{"formula": "4H-SiC", "case": "Zr incorporated on the C sublattice (Zr_C), lattice site of multiplicity 2 and Wyckoff letter a, bonded to 4 Si, bond lengths averaging 1.89 Å", "xc": "HSE", "remark": "less sure for a partly filled d or f shell; the host's gap may be too narrow", "trap level E_t − E_v (-1/0) [eV]": 2.76, "trap depth E_c − E_t (-1/0) [eV]": 0.38}
{"formula": "cobalt atom replacing molybdenum in a free-standing 2H-MoSe2 monolayer", "xc": "rev-vdW-DF2", "remark": "such values missed their lab check", "trap level E_t − E_v (+1/+2) [eV]": -0.55, "trap depth E_c − E_t (+1/+2) [eV]": 2.04, "(+2/+1) charge transition level relative to the vacuum level [eV]": -6.08, "trap level E_t − E_v (0/+1) [eV]": 0.32, "trap depth E_c − E_t (0/+1) [eV]": 1.18, "(+1/0) charge transition level relative to the vacuum level [eV]": -5.22}
{"formula": "monoclinic HfO2", "sg": "P21/c", "case": "interstitial Hf, in its lowest form at each charge", "xc": "HSE", "remark": "not checked against measurements", "trap level E_t − E_v (+2/+3) [eV]": 3.96, "dε(+3/+2)/dP, referenced to the VBM [meV/GPa]": -21, "pressure derivative of the (+3/+2) level depth below the conduction-band minimum [meV/GPa]": 21}
{"formula": "Sn-substitutional Mg in freestanding ML 1T-SnSe2", "xc": "r2SCAN+rVV10 + SOC", "remark": "one charge is never the lowest in HSE06 (negative U); such values missed their lab check", "trap level E_t − E_v (+1/+2) [eV]": -0.19, "trap depth E_c − E_t (+1/+2) [eV]": 1.26, "(+2/+1) charge transition level relative to the vacuum level [eV]": -6.48, "trap level E_t − E_v (0/+1) [eV]": -0.15, "trap depth E_c − E_t (0/+1) [eV]": 1.22, "(+1/0) charge transition level relative to the vacuum level [eV]": -6.44}
{"formula": "O_i in a-InGaZnO4", "case": "peroxide site, bond lengths at q = 0: O–Ga 1.95 and 2.16 Å on one end, O–Zn 1.99 Å and O–Ga 2.03 Å on the other", "xc": "HSE", "remark": "a learned potential made the glass; not checked against measurements, and a related check on crystals missed; one site in one model; includes a lasting rearrangement of the glass", "trap level E_t − E_v (-2/0) [eV]": 2.12}
{"formula": "wurtzite GaN", "sg": "P63mc", "case": "Si on N's site, net spin 1 μB at charge +2 and 2 μB at charge +1, in a metastable form at charge +2", "xc": "HSE", "remark": "one charge is never the lowest (negative U); the same atoms are lower as another defect", "trap level E_t − E_v (+1/+2) [eV]": 0.42, "trap depth E_c − E_t (+1/+2) [eV]": 2.79, "experiment": "GaN (P63mc): defect level below the conduction band = 30.4 meV (for Si, donor, from 1s-2p transition at zero field, magneto-optical absorption), defect level below the conduction band = 29 meV (for Si, donor, from zero-field 1s-2p transition energy taken as 3/4 of binding energy, magneto-optical 1s-2p+ absorption)"}
{"formula": "GaP", "case": "Cl incorporated on the P sublattice (Cl_P), energetically preferred configuration in each charge state", "xc": "DD-r2SCAN", "remark": "not checked against measurements", "trap level E_t − E_v (0/+2) [eV]": 1.56, "dε(+2/0)/dP, referenced to the VBM [meV/GPa]": -23, "pressure derivative of the (+2/0) level depth below the conduction-band minimum [meV/GPa]": 6}
{"formula": "N on O's site in amorphous In-Zn oxide (In:Zn = 1:3)", "case": "at an O site originally bonded to Zn at 1.99 Å, Zn at 2.02 Å, In at 2.13 Å, In at 2.30 Å", "xc": "HSE", "remark": "a learned potential made the glass; not checked against measurements, and a related check on crystals missed; one site in one model", "trap level E_t − E_v (-1/+1) [eV]": 0.99}
{"formula": "Zr_Mo+V_S defect complex in free-standing 2H-MoS2 single layer", "xc": "rev-vdW-DF2", "remark": "such values missed their lab check", "trap level E_t − E_v (0/+1) [eV]": -0.23, "trap depth E_c − E_t (0/+1) [eV]": 1.96, "(+1/0) charge transition level relative to the vacuum level [eV]": -6.39, "trap level E_t − E_v (-1/0) [eV]": 0.66, "trap depth E_c − E_t (-1/0) [eV]": 1.07, "(0/-1) charge transition level relative to the vacuum level [eV]": -5.50}
{"formula": "ZnSe", "case": "interstitial Ru (Ru_i)", "xc": "HSE", "remark": "a lower state may be missing; less sure for a partly filled d or f shell; the host's gap may be too narrow; this method missed its lab check", "trap level E_t − E_v (+1/+2) [eV]": 0.87, "trap depth E_c − E_t (+1/+2) [eV]": 1.55, "trap level E_t − E_v (0/+1) [eV]": 1.60, "trap depth E_c − E_t (0/+1) [eV]": 0.83}
{"formula": "Br_Se defect in a free-standing InSe monolayer", "xc": "dielectric-dependent range-separated hybrid r2SCAN", "remark": "a shallow level, mostly set by the cell's size; depends on the cell's size; such values missed their lab check", "trap level E_t − E_v (0/+1) [eV]": 2.42, "trap depth E_c − E_t (0/+1) [eV]": 0.76, "(+1/0) charge transition level relative to the vacuum level [eV]": -4.53}
{"formula": "O_i in a-In-Ga-Zn-O (In:Ga:Zn = 2:1:2)", "case": "mean across sites", "xc": "r²SCAN", "remark": "a learned potential made the glass; not checked against measurements, and a related check on crystals missed", "trap level E_t − E_v (-2/0) [eV]": 0.61}